F_O in amorphous In-Ga oxide (In:Ga = 1:1), O site, first coordination shell in the undefected structure: 2 Ga (1.88, 1.90 Å) + 1 In (2.18 Å) / HSE06 (relaxed in HSE06) (remark: a learned potential made the glass; not checked against measurements; one site in one model; one of its charges may have a lower form; a lower form exists; may include the glass's own relaxation; it settled at another place or with other bonds) / transition level ε(+1/-1) measured down from the CBM: -0.89 eV
vacant O site in amorphous InGaZnO$_{4}$ (270 K/ps quench), N = 168 atoms, sample 8 / DD-PBE0 (remark: a learned potential made the glass; not checked against measurements) / defect level +2/0 below E$_{C}$ (positive = below the CBM), with each charge state at its minimum-energy site: 0.40 eV
rhombohedral molybdenum disulfide, Ru$_{i}$ / HSE06 (remark: a lower state may be missing; less sure for a partly filled d or f shell; a charge may not be stable; this method missed its lab check) / transition level ε(0/-1) measured down from the CBM: 0.18 eV
Fe adatom defect in free-standing monolayer h-BN / r²SCAN+rVV10 (remark: the conduction band edge is a weakly bound state; such values missed their lab check) / donor ionization energy (+1/0): 4.21 eV / transition level ε(0/-1) measured down from the CBM: 0.76 eV
O-site vacancy in amorphous quaternary In–W–Zn–O, In:W:Zn = 3:1:2, mean value for 4 oxygen sites, each 2-fold coordinated by indium / HSE06 (remark: a learned potential made the glass; not checked against measurements; the RPA puts such levels lower in energy; single trapped electrons weren't searched, and may be lower in hybrids; some of its traps are shallow in r2SCAN, and may ionise in a larger cell; at some sites another trap is over 1 eV lower) / transition level ε(+2/0) measured down from the CBM: 0.19 eV / energy separation E$_{C}$ − E$_{T}$ for the +2/0 transition, each charge state having made any downhill hop: 0.21 eV
self-trapped holes (a peroxide at charge +2) in amorphous Ga-Zn oxide (Ga:Zn = 2:1), averaged over VBM sites / HSE06 (remark: a learned potential made the glass; not checked against measurements, and a related check on crystals missed) / transition level ε(+2/0) measured down from the CBM: 2.41 eV / transition level ε(+2/0) measured from the VBM: 0.69 eV
H interstitial in amorphous In-Sn-O (In:Sn = 5:1), mean value over the sites / DD-PBE0 (remark: a learned potential made the glass; not checked against measurements) / (+1/-1) transition level below the conduction band minimum (only hydride configurations counted for charge -1): -1.23 eV
O interstitial in amorphous In-Zn-O (In:Zn = 1:3), mean value over the sites / HSE06 (relaxed in HSE06) (remark: a learned potential made the glass; not checked against measurements, and a related check on crystals missed) / transition level ε(0/-1) measured down from the CBM: 0.16 eV
interstitial O in amorphous In2O3, mean over sites / HSE06 (remark: a learned potential made the glass; not checked against measurements, and a related check on crystals missed; the RPA puts such levels lower in energy) / transition level ε(0/-2) measured down from the CBM: 0.59 eV
N_O in amorphous In-Ga oxide (In:Ga = 1:5), mean value over the sites / DD-PBE0 (remark: a learned potential made the glass; not checked against measurements, and a related check on crystals missed; a single hole may be bound too weakly) / donor ionization energy (+1/0): 1.84 eV / transition level ε(0/-1) measured down from the CBM: 1.60 eV / transition level ε(+1/0) measured from the VBM: 2.50 eV / acceptor ionization energy (0/-1): 2.74 eV
O interstitial in amorphous In-Zn-O (In:Zn = 2:1), at a site where it rests at charge 0 as a peroxide ion, with O bonded to Zn at 2.02 Å, In at 2.31 Å, and O bonded to In at 2.12 Å, Zn at 2.15 Å, Zn at 2.16 Å / HSE06 (remark: a learned potential made the glass; not checked against measurements, and a related check on crystals missed; a single hole may be bound too weakly; one site in one model; includes a lasting rearrangement of the glass; a lower form of another sort isn't counted) / transition level ε(-1/-2) measured down from the CBM: 1.02 eV / transition level ε(-1/-2) measured from the VBM: 0.82 eV
self-trapped holes (a peroxide at charge +2) in amorphous Ga-Zn oxide (Ga:Zn = 1:1), mean over sites at the top of the valence band / HSE06 (remark: a learned potential made the glass; not checked against measurements, and a related check on crystals missed) / transition level ε(+2/0) measured down from the CBM: 2.21 eV / transition level ε(+2/0) measured from the VBM: 0.73 eV